Cs<sub>2</sub>CdI<sub>3</sub>Cl (Immm) was studied in r2SCAN+rVV10, where its calculated VBM–CBM gap equals 2.36 eV.

AlNb<sub>3</sub>(PO<sub>4</sub>)<sub>6</sub> (R3) was studied in HSE06, where its calculated VBM–CBM gap equals 4.50 eV.

Sr<sub>5</sub>Pt<sub>19</sub> (R-3m) was studied in r2SCAN, where its calculated VBM–CBM gap equals 0.00 eV.

Within HSE06, RbAuNpS<sub>3</sub> (Cmcm) is found to have a calculated VBM–CBM gap of 1.93 eV.